Calculated properties

a single Pd adatom at a B step (with a triangular microfacet) of Rh(111) | DFT-PBEsol | distance to the nearest Rh atom (at the step's foot) 2.59 Å | Bader charge (at the step's foot) -0.07 e | magnitude of its Hirshfeld spin moment (at the step's foot) 0.00 μB